LiMoOBrF4(01-1) [P1] by r²SCAN+rVV10 => surface energy 0.2 J/m²
KPbLaSn2Te5 [R3m], temperature: 600, bands: hse06, carriers: electrons, doping: 19 by phonons at Γ and the response to a field (r²SCAN+rVV10) => ε_static as supplied to AMSET 40.7, polar phonon effective energy ħω_eff 15 meV
CaCu4Cd2(103) [I4/mmm] by DFT (r2SCAN) => surface energy 1.0 J/m²
Sr2CaSnSe2S2 [Cm] by r²SCAN+rVV10 => enthalpy of formation -1.9 eV/atom